## Zr₃BeAlC₄ in R3m
r²SCAN+rVV10 results
photon-energy span of the optically clear window above the lowest-lying plasmon mode: 0.00 eV
energy width of the hyperbolic regime: 0.58 eV
chroma √(a*² + b*²): 8
lightness index L*: 62
redness (a*): 6
b* (yellowness/blueness): -4

## Na2NbN2 in R-3m
r²SCAN+rVV10 results
photon-energy span of the optically clear window above the lowest-lying plasmon mode: 0.00 eV
energy width of the hyperbolic regime: 0.39 eV
chroma √(a*² + b*²): 16
lightness index L*: 56
redness (a*): 7
b* (yellowness/blueness): -14

## orthorhombic CaNbO₃
r2SCAN meta-GGA results
photon-energy span of the optically clear window above the lowest-lying plasmon mode: 2.73 eV
energy width of the hyperbolic regime: 0.00 eV
chroma √(a*² + b*²): 58
lightness index L*: 39
redness (a*): 53
b* (yellowness/blueness): 22

## KLi₂Ba₃Ag₂Po₂Te₆ in Cmm2
r²SCAN+rVV10 results
photon-energy span of the optically clear window above the lowest-lying plasmon mode: 0.60 eV
energy width of the hyperbolic regime: 1.70 eV
chroma √(a*² + b*²): 31
lightness index L*: 48
redness (a*): 31
b* (yellowness/blueness): -4

## RbB4N4 in P-6m2
r2SCAN meta-GGA results
photon-energy span of the optically clear window above the lowest-lying plasmon mode: 3.56 eV
energy width of the hyperbolic regime: 0.79 eV
chroma √(a*² + b*²): 22
lightness index L*: 46
redness (a*): -2
b* (yellowness/blueness): 22

## Li₃N₂ in Immm
r2SCAN meta-GGA results
photon-energy span of the optically clear window above the lowest-lying plasmon mode: 0.24 eV
energy width of the hyperbolic regime: 1.13 eV
chroma √(a*² + b*²): 2
lightness index L*: 64
redness (a*): 1
b* (yellowness/blueness): 1

## AgPd₂Al₅O₈(OH)₂ in P2/m
r2SCAN meta-GGA results
photon-energy span of the optically clear window above the lowest-lying plasmon mode: 0.00 eV
energy width of the hyperbolic regime: 0.43 eV
chroma √(a*² + b*²): 17
lightness index L*: 46
redness (a*): 16
b* (yellowness/blueness): 7

## Ba₃LaZr₂Ti₂N₈ in C2/m
r²SCAN+rVV10 results
photon-energy span of the optically clear window above the lowest-lying plasmon mode: 0.10 eV
energy width of the hyperbolic regime: 0.22 eV
chroma √(a*² + b*²): 9
lightness index L*: 55
redness (a*): -3
b* (yellowness/blueness): -8

## MnNb₃S₆ in P6₃22
r2SCAN meta-GGA results
photon-energy span of the optically clear window above the lowest-lying plasmon mode: 0.75 eV
energy width of the hyperbolic regime: 0.14 eV
chroma √(a*² + b*²): 1
lightness index L*: 68
redness (a*): 0.00
b* (yellowness/blueness): -1

## Nd₂BiO₂ in I4/mmm
r2SCAN meta-GGA results
photon-energy span of the optically clear window above the lowest-lying plasmon mode: 0.48 eV
energy width of the hyperbolic regime: 1.80 eV
chroma √(a*² + b*²): 46
lightness index L*: 54
redness (a*): 46
b* (yellowness/blueness): 8

## Sn₂TaSe₂ in Fmm2
r2SCAN meta-GGA results
photon-energy span of the optically clear window above the lowest-lying plasmon mode: 0.00 eV
energy width of the hyperbolic regime: 0.00 eV
chroma √(a*² + b*²): 7
lightness index L*: 78
redness (a*): 7
b* (yellowness/blueness): 1

## Sc₄CO₃ in Pm3̄m
r2SCAN meta-GGA results
photon-energy span of the optically clear window above the lowest-lying plasmon mode: 0.00 eV
energy width of the hyperbolic regime: 0.00 eV
chroma √(a*² + b*²): 38
lightness index L*: 59
redness (a*): 36
b* (yellowness/blueness): 11